Simulation summary

Ga6P5As (No. 6) was studied in DFT (PBE), where its cell parameter a equals 6.792 Å, its unit cell dimension b equals 3.921 Å and its lattice parameter c equals 9.595 Å.